Within HSE06 on r²SCAN geometries, an In atom (bonded to 5 O; 2.54 Å from the defect) at an O vacancy holding two H (charge +2; as one H on metal and a hydroxyl; the missing O was bonded to 3 In and 1 Zn; nearest metals Zn at 2.1 Å, In at 2.1 Å, In at 2.2 Å, In at 2.7 Å and Zn at 2.8 Å) in indium zinc oxide (amorphous, 1 In per 3 Zn) (remark: such values missed their lab check, which had only other elements; a learned potential made the glass) is found to have a ¹¹⁵In NQCC (C_Q) of 150 MHz.